Compound & System & Method & Remark & ΔE_removal at the most favorable site found, with any ligands drawn from the surface [eV] \\
\hline
initially clean Cu(111) after adsorption of 9.1 H atoms per nm² & removal of one surface atom as CuH(g), lateral cell area of 0.66 nm² & RPBE//r2SCAN+rVV10 & not checked against measurements; an upper bound & 2.89 \\
initially clean Al(110) after adsorption of 6.7 O atoms per nm² & removal of one surface atom as Al(g), lateral cell area of 0.90 nm² & rev-vdW-DF2//r2SCAN+rVV10 & not checked against measurements; a rebuilt layer, which a real surface needn't reach; an upper bound & 4.18 \\
Si0.5Ge0.5(100)-(2×1), with one H on each dimer atom, after adsorbing 0.8 O per nm² & removal of one surface atom as GeO(g), 1.23 nm² cell & rev-vdW-DF2//r2SCAN+rVV10 & not checked against measurements; a rebuilt layer, which a real surface needn't reach; an upper bound; one random arrangement of the alloy & 3.85 \\
HCl-covered Si(100), 6.8 molecules/nm² adsorbed on the clean p(2×2) buckled-dimer reconstruction & removal of one surface atom as SiCl3(g), lateral cell area of 1.18 nm² & r2SCAN+rVV10 & not checked against measurements; a rebuilt layer, which a real surface needn't reach; an upper bound & 3.10 \\
initially bare amorphous HfO2 surface at an adsorbed HF coverage of 5.0 nm⁻² & removal of one surface atom as HfF4(g), lateral cell area of 1.20 nm² & r2SCAN+rVV10 & not checked against measurements; a rebuilt layer, which a real surface needn't reach; an upper bound; one patch of a glass that a learned potential made & 5.73 \\
initially clean Mo(100) after adsorption of 7.6 F atoms per nm² & removal of one surface atom as MoF4(g), lateral cell area of 0.79 nm² & rev-vdW-DF2//r2SCAN+rVV10 & not checked against measurements; an upper bound; r2SCAN+rVV10's magnetism here may be an artefact & 7.15 \\
initially bare amorphous InGaZnO4 surface at an adsorbed HBr coverage of 6.0 nm⁻² & removal of one surface atom as GaBr3(g), lateral cell area of 1.16 nm² & r2SCAN+rVV10 & not checked against measurements; a rebuilt layer, which a real surface needn't reach; an upper bound; one patch of a glass that a learned potential made & 3.76 \\
initially clean monoclinic ZrO2(-111) with 3.0 HBr per nm² adsorbed & removal of one surface atom as H2O(g), lateral cell area of 1.33 nm² & HSE06//r2SCAN+rVV10 & not checked against measurements; a rebuilt layer, which a real surface needn't reach; an upper bound & 1.05 \\